Al2B3P4As (#160), Ge at the P position (next to 3 B), 1 out of 16 | r²SCAN | computed maximum gap around the Fermi energy 0.731 eV | computed HOMO-LUMO energy gap ΔE_HL 0.000 eV
Cr3Se4 (#2), Ti at the Cr position (site 1 of 2), 1 out of 12 | r²SCAN | unit-cell edge length a 3.649 Å | cell parameter along the b axis 6.360 Å | c-axis lattice parameter 6.952 Å | average distance from the dopant site to its 6 nearest neighbors 2.635 Å | relative change in volume per atom 0.015 %
Sn2Ni2Sr2N (#12), (010)-oriented surface, d_slab = 8.3 Å | GGA-PBEsol | work function Φ 3.7 eV
NbTa2O6 (#136), (101)-oriented surface, d_slab = 8.6 Å | SCAN+rVV10 | electron affinity χ 4.7 eV
IrCo3Ni2 (P3m1) | GGA-PBEsol | magnetic moment per atom 1.1 μB per atom
HfTe2 (hafnium ditelluride) (#166), 2D form, 1-layer-thick film | GAM | N(E) within ~0.2 eV of E_F 0.281 states/eV per atom
VNbTa2O10 (#6) | PET-OMAD-S (machine-learned potential) | bulk elastic modulus 63 GPa
Cu2Ba2O3 (#12), (100)-oriented surface, d_slab = 12.9 Å | r2SCAN+D4 | electron affinity χ 1.4 eV
RbCs3S2 (#115), Se at the S position, 1 out of 16 | MACE-MPA-0 (machine-learned potential) | ΔE_sub -0.2 eV
RuWTi2 (#123), Pd at the Ru position, x_Pd = 10% | LDA+SOC | N(E) within ~0.4 eV of E_F 0.735 states/eV per atom
Sn4Au3 (#12), (100)-oriented surface, d_slab = 3.8 Å | HSEsol | computed band gap E_g 0.0 eV
SrHN (#63), (100)-oriented surface, d_slab = 12.9 Å | GGA-PBEsol | electron affinity χ 1.4 eV
melilite-type CuBa2Ge2O7, (100)-oriented surface, d_slab = 12.7 Å | GGA-PBEsol | largest local spin magnetic moment μ_spin 0.533 μB
Zn2Cu2Mg3P4 (#164), Au at the Zn position, 1 out of 8 | r2SCAN+SOC | N(E) within ~0.4 eV of E_F 0.081 states/eV per atom
ZrHfS2Se2 (#10), Bi at the Se position (next to 3 Zr), 1 out of 8 | r2SCAN+D3(BJ) | unit-cell edge length a 6.435 Å | cell parameter along the b axis 3.680 Å | c-axis lattice parameter 12.43 Å | average distance from the dopant site to its 3 nearest neighbors 3.035 Å | relative change in volume per atom 1.837 %
BiYO4 (#13), (001)-oriented surface, d_slab = 5.4 Å | DFT-LDA | VBM depth below vacuum 7.5 eV
Fe3B (Pnma), (010) surface, 13.0 Å film | HSE12s (remark: doubtful) | work function Φ 3.6 eV
Ni2PdGe2 (#6) | r2SCAN+rVV10 | N(E) within ~0.2 eV of E_F 0.427 states/eV per atom
Ga4InCu3Y2 (#115), neutral In-on-Y antisite, 30-atom supercell, referenced to the pure elements | HSE (remark: doubtful: it includes the strain energy of another functional's geometry) | energy of formation 3.4 eV
AgPd2Hf (#123), (110)-oriented surface, d_slab = 4.8 Å | r2SCAN+SOC | surface formation energy 1.4 J/m²
GaInAg2Ca4 (#166), (11-20)-oriented surface, d_slab = 13.0 Å | HSE (remark: doubtful: it includes the strain energy of another functional's geometry) | surface formation energy 0.7 J/m²
AlCr3FeMgO8 (#160), neutral H interstitial, supercell of 28 atoms | r²SCAN (remark: not the ground state; doubtful: the run may have ended in a false, metastable or unconverged electronic or spin state) | N(E) within ~0.4 eV of E_F 0.190 states/eV per atom | electron spin polarization in an energy window around E_F -96.30 %
Sb3Te2 (#166), neutral Sb-on-Te antisite, supercell of 65 atoms | r²SCAN | average outward breathing displacement of the defect's nearest neighbours -0.044 Å | maximum host-atom displacement 0.080 Å
ThBrCl (#11) | PET-MAD-S 1.6 (machine-learned potential) (remark: doubtful: it includes the strain energy of another functional's geometry) | enthalpy of formation -2.0 eV atom⁻¹